| compound | space group | theory | remark | ΔH_f [eV/atom] |
|---|---|---|---|---|
| PbSnSSe | R-3m | HSE06 | - | -0.47 |
| ZnIn₂GeN₄ | No. 121 | vdW-DF2 | - | 0.04 |
| V₂TaMoSi₄ | No. 25 | HSE06 | - | -0.32 |
| Ta₃Ge₄Si₂ | No. 21 | SCAN | doubtful: it includes the strain energy of another functional's geometry | -0.29 |
| Tl₂HSBr | No. 11 | LDA | - | -0.62 |
| Al₄N₂PAs | No. 160 | r2SCAN | - | -0.72 |
| Ru₂IrAg | No. 47 | r2SCAN | doubtful: it includes the strain energy of another functional's geometry | 0.39 |
| ordered WTaSi₃.₅Ge₀.₅ | No. 107 | optB88-vdW | - | -0.15 |